Simulation summary

formula & space group & method & result \\
\hline
monoclinic Ba$_{2}$NpHfO$_{6}$ & C2/m & r2SCAN+U & energy above the ground-state hull 14 meV per atom; density 8.24 g cm⁻³ \\
tetragonal ordered Mg$_{0.5}$Zn$_{0.5}$Ni & I4/mmm & DFT (r2SCAN) & worst-axis resistivity scaling figure of merit ρ$_{0}$ × λ 16.0 ×10⁻¹⁶ Ω m² \\